DFT results

PbNaIF2 in I4mm, #107 by HSE06+D3 -> formation energy per atom -2.08 eV per atom
manganese tungsten oxide (MnWO4) in Cc, #9 by r2SCAN+U -> formation energy per atom -2.16 eV per atom [experimental value: MnWO4 (monoclinic, P2/c): formation enthalpy -1305 kJ/mol (298 K)]
La2BCO2 in I4mm, #107 by r2SCAN meta-GGA -> formation energy per atom -1.69 eV per atom
chromium rhenium nitride (Cr3ReN) in P4/mmm, #123 by r2SCAN meta-GGA -> formation energy per atom -0.26 eV per atom
Co2ZnAl4 in I4/mmm by r2SCAN meta-GGA -> formation energy per atom -0.20 eV per atom
calcium zinc nitride (CaZn2N2) in P-3m1, #164 by HSE06 hybrid DFT -> formation energy per atom -0.40 eV per atom
scandium aluminum arsenide (ScAlAs2) in I-42d, #122 by HSE06 hybrid DFT -> formation energy per atom -0.78 eV per atom
erniggliite (SnTl2As2S6) by GGA-PBE -> formation energy per atom -0.32 eV per atom